{"formula": "amorphous In-Ga-O with In:Ga = 2:1", "case": "O atom (neighbours In at 2.07 Å (which has 5 O), In at 2.15 Å (6 O), In at 2.33 Å (7 O), In at 2.38 Å (7 O); 3.71 Å from the defect) at an O vacancy holding one H (charge 0; as H on metal; the missing O was bonded to 2 In and 2 Ga; nearest metals In at 1.8 Å, Ga at 2.1 Å, In at 2.5 Å, Ga at 2.9 Å and In at 3.0 Å)", "xc": "LAK on r2SCAN geometries", "remark": "a learned potential made the glass; it may ionize in a larger cell; this form is never the stable one in HSE06", "net s spin on the atom (in its PAW sphere) [electrons]": 0.003, "net p spin on the atom (in its PAW sphere) [electrons]": 0.047}
{"formula": "reaction Al(Me-amd)(C2H5)* → Al(Me-amd)* + C2H5* on Al-terminated NiAl(100)", "case": "Me-amd: N,N'-dimethylacetamidinate", "xc": "rev-vdW-DF2", "remark": "this method puts whole depositions too far uphill", "reaction energy (each species adsorbed separately) [eV]": 0.00}